Computed values

| Formula | Symmetry | Functional | Result |
|---|---|---|---|
| monoclinic AlCu3Y3 | #12 | r²SCAN | mean Bader charge (Y) 1.49 e; mean Bader charge (Cu) -1.67 e; mean Bader charge (Al) 0.54 e |
| monoclinic RhMg2Ca3 | #15 | r²SCAN | mean Bader charge (Ca) 1.16 e; mean Bader charge (Mg) 0.02 e; mean Bader charge (Rh) -3.53 e |
| Cu4Mo5O17 | P-1 | r²SCAN | mean Bader charge (Cu) 1.01 e; mean Bader charge (Mo) 2.71 e; mean Bader charge (O) -1.04 e |
| C32H24N2O8Rh2 | C2/m | r²SCAN+rVV10 | mean Bader charge (N) -1.27 e; mean Bader charge (H) 0.07 e; mean Bader charge (Rh) 1.10 e; mean Bader charge (C) 0.25 e; mean Bader charge (O) -1.17 e |
| triclinic C14H34N12O12S4 | #2 | r²SCAN+rVV10 | mean Bader charge (C) 0.48 e; mean Bader charge (H) 0.37 e; mean Bader charge (O) -1.41 e; mean Bader charge (N) -1.32 e; mean Bader charge (S) 3.36 e |
| trigonal PtPd3Tl2S6 | #164 | r²SCAN | mean Bader charge (Tl) 0.62 e; mean Bader charge (Pd) 0.32 e; mean Bader charge (Pt) 0.54 e; mean Bader charge (S) -0.46 e |
| tetragonal PtRhTa2 | #139 | r²SCAN | mean Bader charge (Ta) 1.13 e; mean Bader charge (Rh) -0.86 e; mean Bader charge (Pt) -1.40 e |
| monoclinic MnTlNaCl5 | #15 | r²SCAN+U+rVV10 | mean Bader charge (Na) 0.88 e; mean Bader charge (Tl) 0.78 e; mean Bader charge (Mn) 1.55 e; mean Bader charge (Cl) -0.64 e |
| BaMgAu2Ga2 | P-3m1 | r²SCAN | mean Bader charge (Ba) 1.31 e; mean Bader charge (Mg) 1.61 e; mean Bader charge (Au) -1.46 e; mean Bader charge (Ga) 0.00 e |
| triclinic IrCuS2 | #1 | r²SCAN | mean Bader charge (Cu) 0.52 e; mean Bader charge (Ir) 0.56 e; mean Bader charge (S) -0.54 e |
| rhombohedral Co9HfSc2 | #166 | r²SCAN | mean Bader charge (Sc) 1.49 e; mean Bader charge (Hf) 1.63 e; mean Bader charge (Co) -0.51 e |
| monoclinic Zr2NiNaF11 | #12 | r²SCAN+U | mean Bader charge (Na) 0.92 e; mean Bader charge (Ni) 1.55 e; mean Bader charge (Zr) 2.90 e; mean Bader charge (F) -0.75 e |
| orthorhombic Co3La2 | #43 | r²SCAN | mean Bader charge (La) 1.14 e; mean Bader charge (Co) -0.76 e |
| monoclinic TlSbCl4 | #14 | r²SCAN+rVV10 | mean Bader charge (Tl) 0.79 e; mean Bader charge (Sb) 1.69 e; mean Bader charge (Cl) -0.62 e |
| Sr3Au3Ge2 | Cmcm | r²SCAN | mean Bader charge (Sr) 1.43 e; mean Bader charge (Au) -1.06 e; mean Bader charge (Ge) -0.56 e |
| orthorhombic MoCa2SrN4 | #61 | r²SCAN | mean Bader charge (Sr) 1.52 e; mean Bader charge (Ca) 1.49 e; mean Bader charge (Mo) 2.05 e; mean Bader charge (N) -1.64 e |
| rhombohedral PaLa3Rb3Se8 | #166 | r²SCAN+rVV10 | mean Bader charge (Rb) 0.80 e; mean Bader charge (La) 1.86 e; mean Bader charge (Pa) 2.11 e; mean Bader charge (Se) -1.26 e |
| tetragonal NiSrS2 | #129 | r²SCAN | mean Bader charge (Sr) 1.56 e; mean Bader charge (Ni) 0.58 e; mean Bader charge (S) -1.07 e |
| La3Cu4Zn2 | C2/m | r²SCAN | mean Bader charge (La) 1.39 e; mean Bader charge (Cu) -0.77 e; mean Bader charge (Zn) -0.56 e |
| orthorhombic TiSc2O5 | #63 | r²SCAN | mean Bader charge (Sc) 2.10 e; mean Bader charge (Ti) 2.35 e; mean Bader charge (O) -1.31 e |
| tetragonal ZnCo2Fe | #123 | r²SCAN | mean Bader charge (Fe) 0.31 e; mean Bader charge (Co) -0.19 e; mean Bader charge (Zn) 0.07 e |
| monoclinic TaOBrCl2 | #12 | r²SCAN+rVV10 | mean Bader charge (Ta) 2.71 e; mean Bader charge (O) -1.17 e; mean Bader charge (Br) -0.43 e; mean Bader charge (Cl) -0.56 e |
| trigonal SnInLiF6 | #163 | r²SCAN | mean Bader charge (Li) 0.92 e; mean Bader charge (In) 2.18 e; mean Bader charge (Sn) 1.72 e; mean Bader charge (F) -0.80 e |
| hexagonal AlAuZr | #186 | r²SCAN | mean Bader charge (Zr) 1.58 e; mean Bader charge (Au) -2.87 e; mean Bader charge (Al) 1.29 e |